| compound | space group | system | method | μ(Cd) [Bohr magnetons] |
|---|---|---|---|---|
| cubic nickel | Fm-3m | cadmium as a solute on the (111) face, Cd dopant occupying a surface Ni lattice site at the step foot, one dopant per 7.3 Å step length, non-reconstructed (332) vicinal slab, 11.3 Å terraces, close-packed B-step with a triangular microfacet | r2SCAN+rVV10 on rescaled PBEsol geometries | 0.0 |